DFT results

Task: estimate the PET-OMat-S (machine-learned potential) result for tetragonal VNi2Ag [P4/mmm, no. 123] (remark: without LO-TO splitting).
Answer: highest Γ-point phonon frequency 268 1/cm

Q: What does MEAM (force field) give for MoPt [Pmma] (-2.4% biaxial strain in the (010) plane, other dimensions held) (remark: without LO-TO splitting)?
A: The highest Γ-point phonon frequency is 398 1/cm.

Task: estimate the PBEsol result for tetragonal LuNbO4 [P4/nbm, no. 125] (remark: without LO-TO splitting).
Answer: highest Γ-point phonon frequency 770 1/cm

Task: estimate the PET-OMAD-S (machine-learned potential) result for orthorhombic Ga3AlPSb3 [Pmm2, no. 25] (remark: without LO-TO splitting).
Answer: highest Γ-point phonon frequency 370 1/cm

Q: What does PBEsol give for rhombohedral CaYSe2 [R-3m, no. 166] (remark: without LO-TO splitting)?
A: The highest Γ-point phonon frequency is 217 1/cm.

Task: estimate the r²SCAN result for tetragonal Rb3CdH5 [I4/mcm, no. 140] (remark: without LO-TO splitting).
Answer: highest Γ-point phonon frequency 1432 1/cm

Q: What does optB88-vdW give for orthorhombic CaO2 [Immm, no. 71] (remark: without LO-TO splitting)?
A: The highest Γ-point phonon frequency is 837 1/cm.

Task: estimate the LDA result for rhombohedral YAgOSe [R-3m, no. 166] (remark: without LO-TO splitting).
Answer: highest Γ-point phonon frequency 487 1/cm

Task: estimate the r²SCAN result for monoclinic BeZnHgTe3 [Cc, no. 9] (remark: without LO-TO splitting).
Answer: highest Γ-point phonon frequency 438 1/cm

Task: estimate the r²SCAN result for tetragonal CuPt4 [I4/m, no. 87] (remark: without LO-TO splitting).
Answer: highest Γ-point phonon frequency 182 1/cm

Task: estimate the Stillinger-Weber (force field) result for orthorhombic Zn4SSe2Te [Pmm2, no. 25] (remark: without LO-TO splitting).
Answer: highest Γ-point phonon frequency 428 1/cm

Q: What does PBEsol give for orthorhombic WSi3C4 [Amm2, no. 38] ((001) biaxial strain, ε = -1.5%) (remark: without LO-TO splitting)?
A: The highest Γ-point phonon frequency is 824 1/cm.

Task: estimate the PBEsol result for NiAl4Si [P4/mmm] (remark: doubtful; without LO-TO splitting).
Answer: highest Γ-point phonon frequency 348 1/cm

Q: What does r²SCAN give for triclinic In2SnTe5 [P1, no. 1] (remark: without LO-TO splitting)?
A: The highest Γ-point phonon frequency is 183 1/cm.

Q: What does r²SCAN give for orthorhombic BeCdSSe [Pmc2_1, no. 26] (remark: without LO-TO splitting)?
A: The highest Γ-point phonon frequency is 569 1/cm.

Task: estimate the r²SCAN+D3(BJ) result for rhombohedral Sb4Se3 [R-3m, no. 166] (remark: without LO-TO splitting).
Answer: highest Γ-point phonon frequency 201 1/cm

Task: estimate the PBEsol result for Na3Ag3Sb2 [R-3m] (+2% uniaxial strain along [0001], other dimensions held) (remark: without LO-TO splitting).
Answer: highest Γ-point phonon frequency 220 1/cm

Q: What does r²SCAN give for cubic LiAt [F-43m, no. 216] (remark: without LO-TO splitting)?
A: The highest Γ-point phonon frequency is 246 1/cm.

Q: What does MACE-MPA-0 (machine-learned potential) give for LuSbSe [I4/mmm] (remark: without LO-TO splitting)?
A: The highest Γ-point phonon frequency is 157 1/cm.

Q: What does PET-OMat-S (machine-learned potential) give for Rb2PdOSe [Imm2] (+5.4% shear strain between [010] and [001]) (remark: without LO-TO splitting)?
A: The highest Γ-point phonon frequency is 389 1/cm.

Task: estimate the PET-OMAD-S (machine-learned potential) result for rhombohedral CaYAsS [R3m, no. 160] (remark: without LO-TO splitting).
Answer: highest Γ-point phonon frequency 240 1/cm

Q: What does PET-MAD-S 1.6 (machine-learned potential) give for cubic Fr2NaAlF6 [Fm-3m, no. 225] (remark: without LO-TO splitting)?
A: The highest Γ-point phonon frequency is 482 1/cm.

Q: What does r²SCAN give for monoclinic Hg4SSe2Te [C2/m, no. 12] (remark: without LO-TO splitting)?
A: The highest Γ-point phonon frequency is 172 1/cm.

Q: What does PET-OMAD-S+D3(BJ) (machine-learned potential) give for trigonal SnInBiSe [P3m1, no. 156] (remark: without LO-TO splitting)?
A: The highest Γ-point phonon frequency is 196 1/cm.